r²SCAN predicts that InGa5N6 (P3m1, no. 156) has a unit-cell parameter a of 3.238 Å, a lattice constant c of 15.91 Å, a theoretical density of 6.293 g/cm3 and an average nearest-neighbor distance of 1.957 Å.

mBEEF gives ZrGeO4 (zirconium germanate) (Cmmm, no. 65) an average electron effective mass of 0.40 m_e.

optB88-vdW predicts that Sc2Zr3N4 (P-3m1, no. 164) has a volume of 13.2 Å³ per atom.

SOGGA predicts that NbIrCo4 (F-43m, no. 216) has a volume of 11.8 Å³ per atom.

GGA-PBEsol gives HfZrAs2S2 (Imm2) a formation enthalpy of -1.29 eV/atom.

r²SCAN gives ordered Sc0.5In0.25Al0.25N (P4mm, no. 99) (remark: without LO-TO splitting) a highest Γ-point phonon frequency of 764 cm^-1.

r2SCAN+rVV10 gives SnWS3Se (P3m1, no. 156) a volume of 21.2 Å³ per atom.

SG4 gives MgHfN2 (I41/amd, no. 141) a lowest zone-center optical phonon frequency (negative if imaginary) of 136.4 cm^-1.